DFT results

conversion of adsorbed TaF5 and adsorbed AlCl2 into adsorbed TaF4 and adsorbed AlCl2F on Al-terminated Al3Ta(110) by RPBE//rev-vdW-DF2 => activation barrier from the separately adsorbed reactants 0.12 eV